{"compound": "amorphous InGaZnO4 of low density (5.24 g/cm³)", "system": "O atom (bonded to 1 In and 2 Ga; 2.70 Å from the defect) at interstitial H (charge +1; as a hydroxyl; nearest metals Ga at 2.5 Å, Zn at 2.7 Å, In at 2.9 Å, Ga at 3.0 Å and In at 3.0 Å)", "method": "r²SCAN", "remark": "such values missed their lab check; a learned potential made the glass", "¹⁷O C_Q [MHz]": 5.76, "asymmetry η_Q of the quadrupole coupling tensor": 0.44}